[DFT (PBEsol)] HfNbTi₂O₈ (Cmm2), +2% axial strain in the [100] direction: a-axis lattice constant = 6.751 Å, lattice parameter b = 6.700 Å, unit-cell parameter c = 6.036 Å, theoretical density = 6.023 g/cm3, mean distance to the closest neighbouring atom = 1.982 Å, minimum first-shell distance around O = 1.940 Å
[DFT (r2SCAN)] Ag₃SiP₇ (P2₁/m): cell volume per atom = 18.7 Å³ per atom
[PET-OMat-S (machine-learned potential)] HfVW (Imma): ΔHf = -0.12 eV per atom
[DFT (r2SCAN)] LuCdGe (P6₃/mmc), fixed LuAuGe cell: D(E) averaged from about 0.2 eV below to about 0.2 eV above EF = 0.386 states/eV per atom
[DFT (PBE)] TlInP₂ (R3m), (112̄0) biaxial strain, ε∥ = +2%, ε⊥ = 0: lowest Γ-point phonon frequency excluding acoustic modes (imaginary reported as negative) = 45.16 cm⁻¹
[r²SCAN+D3(BJ)] ZrSSe (P6₃mc), pressurized to 1 GPa: cell volume per atom = 23.4 Å³ per atom
[DFT (PBE)] ordered CdSe₀.₇₅S₀.₂₅ (P4̄3m): a-axis lattice constant = 6.134 Å, theoretical density = 5.171 g/cm3, mean distance to the closest neighbouring atom = 2.624 Å, minimum first-shell distance around Se = 2.678 Å, maximum first-shell Se–neighbour separation r_max = 2.678 Å
[DFT (PBEsol)] ordered Sn₂.₂₅Si₀.₇₅O₄ (C222), ε_biax = +3% in the (001) plane (remark: doubtful): mh* (harmonic average over directions) = 2.281 m_0
[DFT (PBEsol)] CdCuS2 (P3m1): lowest Γ-point phonon frequency excluding acoustic modes (imaginary reported as negative) = 50.06 cm⁻¹
[DFT (PBE)] LaScAl₂O₆ (P4/mmm): cell volume per atom = 10.4 Å³ per atom
[DFT (LDA)] calomel (dimercury dichloride): ΔHf = -0.68 eV per atom; vs experiment: formation enthalpy -63.32 kcal/mol for Hg2Cl2 (298.15 K)
[Stillinger-Weber (force field)] ordered ZnS₀.₂Te₀.₈ (R3m): lowest Γ-point phonon frequency excluding acoustic modes (imaginary reported as negative) = 36.90 cm⁻¹